Computed values

formula  theory  remark  energy of the transition state relative to the gas-phase reactant [eV]
surface reaction SiHCl3_ads → SiHCl2_ads + Cl_ads on single-crystal Mo(111)  RPBE//rev-vdW-DF2  it probably has a faster way to split; the saddle is mainly another motion than the bond's breaking  0.49